Calculated properties

ordered Si$_{0.5}$Sn$_{0.5}$ (space group No. 44), [001] axis strained uniaxially by -1.5%
functional: SCAN+rVV10
strain energy E$_{s}$: 1.421 meV atom⁻¹
uniaxial normal stress (compression negative): -1.079 GPa

Ca$_{3}$SnSe$_{4}$ (space group No. 123), (001) biaxial strain, ε$_{∥}$ = -2.4%, ε$_{⊥}$ = 0
functional: AM05
strain energy E$_{s}$: 14.39 meV atom⁻¹
mean in-plane stress (negative in compression): -3.929 GPa

CsCl-type TiCo, [001], [110] shear strain component = +2.25%
functional: PET-OMat-S (machine-learned potential)
strain energy E$_{s}$: 1.402 meV atom⁻¹
σ$_{shear}$: 1.496 GPa

Zn$_{4}$InGaO$_{7}$ (space group No. 194), (0001) biaxial strain, ε$_{∥}$ = +2.4%, ε$_{⊥}$ = 0
functional: DFT-PBEsol
strain energy E$_{s}$: 14.26 meV atom⁻¹
mean in-plane stress (negative in compression): 7.639 GPa

chalcopyrite CuGaSe$_{2}$, [100] axis strained uniaxially by -0.8%
functional: DFT-PBEsol
strain energy E$_{s}$: 0.228 meV atom⁻¹
uniaxial normal stress (compression negative): -0.421 GPa

Pb$_{2}$O$_{3}$ (space group No. 14), [100] axis strained uniaxially by +2%
functional: DFT-r2SCAN
strain energy E$_{s}$: 2.170 meV atom⁻¹
uniaxial normal stress (compression negative): 2.186 GPa

pyrite-type PbO2 (space group Pa-3), +3% shear strain between [110] and [001]
functional: DFT-PBEsol
strain energy E$_{s}$: 2.461 meV atom⁻¹
σ$_{shear}$: 2.034 GPa

tetragonal KN$_{3}$ (space group No. 140), [100] axis strained uniaxially by -1%
functional: DFT-r2SCAN
strain energy E$_{s}$: 0.214 meV atom⁻¹
uniaxial normal stress (compression negative): -0.420 GPa